First-principles data

According to r2SCAN+rVV10, CuCdGaS3 (Cm) has a ρ of 4.64 g/cm3, a formation energy ΔEcp relative to the most competing phases of 27 meV per atom and a cohesive energy of the solid of 3.66 eV atom⁻¹.
At the r2SCAN+rVV10 level, RuTeSe (P2_13) shows a ρ of 8.61 g/cm3, a formation energy ΔEcp relative to the most competing phases of 12 meV per atom and a cohesive energy of the solid of 4.44 eV atom⁻¹.
According to r2SCAN+rVV10, In2TeSe4 (I4/m) has a ρ of 5.61 g/cm3, a formation energy ΔEcp relative to the most competing phases of -2 meV per atom and a cohesive energy of the solid of 3.15 eV atom⁻¹.
At the r2SCAN+rVV10 level, GaAg3Ba2 (Imm2) shows a ρ of 6.39 g/cm3, a formation energy ΔEcp relative to the most competing phases of 51 meV per atom, a cohesive energy of the solid of 3.12 eV atom⁻¹ and a density of states at the Fermi level of 0.64 per eV per atom.
According to r2SCAN, Cd5Ca2 (Ibam) has a ρ of 6.05 g/cm3, a formation energy ΔEcp relative to the most competing phases of 52 meV per atom, a cohesive energy of the solid of 1.65 eV atom⁻¹ and a density of states at the Fermi level of 0.46 per eV per atom.
At the r2SCAN level, Al3AgY2 (R-3m) shows a ρ of 5.00 g/cm3, a formation energy ΔEcp relative to the most competing phases of 14 meV per atom, a cohesive energy of the solid of 4.16 eV atom⁻¹ and a density of states at the Fermi level of 0.59 per eV per atom.
At the revTPSS level, ScNi2Al (Fm-3m) shows a ρ of 5.86 g/cm3 and a density of states at the Fermi level of 0.56 per eV per atom.
According to r2SCAN, InMg2CuS4 (I-42m) has a ρ of 3.36 g/cm3, a formation energy ΔEcp relative to the most competing phases of 28 meV per atom and a cohesive energy of the solid of 3.82 eV atom⁻¹.
According to r2SCAN, β-strontium carbodiimide has a ρ of 3.08 g/cm3, a formation energy ΔEcp relative to the most competing phases of -415 meV per atom and a cohesive energy of the solid of 5.73 eV atom⁻¹.
At the vdW-DF-cx level, Rb2S (rubidium sulphide) (Pnma) shows a ρ of 3.29 g/cm3 and a formation energy ΔEcp relative to the most competing phases of -371 meV per atom. Experiment gives Rb2S (Fm-3m) a density of 2.9 g/cm³.
According to r2SCAN, Ti5ZrC6 (C2/m) has a ρ of 5.23 g/cm3, a formation energy ΔEcp relative to the most competing phases of 45 meV per atom, a cohesive energy of the solid of 7.17 eV atom⁻¹ and a density of states at the Fermi level of 0.13 per eV per atom.
According to r2SCAN+U, V2Ga4O9 (C2/c) has a ρ of 5.89 g/cm3 and a formation energy ΔEcp relative to the most competing phases of 40 meV per atom.
At the r2SCAN level, PtBaGe3 (I4mm) shows a ρ of 8.44 g/cm3, a formation energy ΔEcp relative to the most competing phases of -60 meV per atom, a cohesive energy of the solid of 4.55 eV atom⁻¹ and a density of states at the Fermi level of 0.31 per eV per atom.
At the r2SCAN+rVV10 level, SrSHBr (P6_3mc) shows a ρ of 2.94 g/cm3, a formation energy ΔEcp relative to the most competing phases of 58 meV per atom and a cohesive energy of the solid of 3.75 eV atom⁻¹.
According to r2SCAN, Pt3TiSc2 (Immm) has a ρ of 11.40 g/cm3, a formation energy ΔEcp relative to the most competing phases of -10 meV per atom, a cohesive energy of the solid of 6.19 eV atom⁻¹ and a density of states at the Fermi level of 0.46 per eV per atom.
At the r2SCAN level, Ag4GeO4 (silver orthogermanate) (P4_2/n) shows a ρ of 6.90 g/cm3, a formation energy ΔEcp relative to the most competing phases of -10 meV per atom and a cohesive energy of the solid of 3.69 eV atom⁻¹.